* copper tantalum oxide (CuTaO3) (C2/m, monoclinic): r2SCAN electron density of states mass 7.6 m_e, effective density of conduction states at 300 K 5.3e+20 per cm³, distance to the next conduction band 0.28 eV, hole mass 21 m_e, hole density of states mass 17 m_e, effective density of valence states at 300 K 1.8e+21 per cm³
* Heusler LaAg2In: r2SCAN unscreened plasma energy of free electrons 4.21 eV, lowest plasmon 11.38 eV, plasmonic quality −ε1/ε2 at 633 nm 0.81, sunlight absorbed by an opaque piece 41 %, daylight through a 10 nm film 40 %, mean interband ε2 from 800 to 2500 nm 34